PBE run on NbFeCoSi (F-43m), -3% uniaxial strain along [110] finished: density of states within about 0.2 eV of the Fermi level = 0.293 states/eV per atom, mean Fermi velocity = 2.670 10⁵ m/s, spin polarisation near the Fermi level = 89.12 %, largest spin moment on one atom = 1.048 μB
RPBE run on FeGa2 (P4/mmm) finished: density of states within about 0.2 eV of the Fermi level = 0.544 states/eV per atom, mean Fermi velocity = 3.817 10⁵ m/s, spin polarisation near the Fermi level = -17.15 %, largest spin moment on one atom = 2.240 μB
PBE run on CrNi3 (R-3m), (0001) in-plane biaxial strain of -1.2% finished: density of states within about 0.2 eV of the Fermi level = 1.469 states/eV per atom, mean Fermi velocity = 2.521 10⁵ m/s, spin polarisation near the Fermi level = -29.09 %, largest spin moment on one atom = 0.435 μB, energy relative to the unstrained cell = 5.015 meV/atom, mean in-plane stress, positive in tension = -5.831 GPa
PBEsol run on B2 RuSc (Pm-3m) finished: density of states within about 0.2 eV of the Fermi level = 0.932 states/eV per atom, mean Fermi velocity = 5.128 10⁵ m/s
PBEsol run on Ti2Ag (I4/mmm), (001) in-plane biaxial strain of +1% finished: density of states within about 0.2 eV of the Fermi level = 0.632 states/eV per atom, mean Fermi velocity = 3.573 10⁵ m/s, energy relative to the unstrained cell = 0.635 meV/atom, mean in-plane stress, positive in tension = 0.783 GPa
PBE run on TaTiO4 (Cmmm) finished: density of states within about 0.2 eV of the Fermi level = 0.520 states/eV per atom, spin polarisation near the Fermi level = 58.95 %, largest spin moment on one atom = 0.509 μB
r2SCAN+rVV10 run on In2PSb (R-3m) finished: density of states within about 0.2 eV of the Fermi level = 0.454 states/eV per atom, mean Fermi velocity = 8.028 10⁵ m/s
WC run on Ti3VSi4 (Pmmm) finished: density of states within about 0.2 eV of the Fermi level = 0.621 states/eV per atom
PBEsol run on PtCu3Al4 (P4/mmm), +1.5% biaxial strain in the (001) plane finished: density of states within about 0.2 eV of the Fermi level = 0.262 states/eV per atom, mean in-plane stress, positive in tension = 1.812 GPa
LDA run on WTiO4 (I-4m2), under biaxial strain of +3% in the (001) plane, other dimensions fixed finished: density of states within about 0.2 eV of the Fermi level = 0.390 states/eV per atom, energy relative to the unstrained cell = 41.20 meV/atom, mean in-plane stress, positive in tension = 19.54 GPa
PBEsol run on GeSn5 (P3m1), uniaxial strain ε = -3% along [0001] finished: density of states within about 0.2 eV of the Fermi level = 0.096 states/eV per atom, energy relative to the unstrained cell = 7.084 meV/atom, uniaxial stress, positive in tension = -2.168 GPa
PBE run on Li2TiTa (Pmm2), using the Li2ScTa cell parameters finished: density of states within about 0.2 eV of the Fermi level = 0.772 states/eV per atom, mean Fermi velocity = 3.258 10⁵ m/s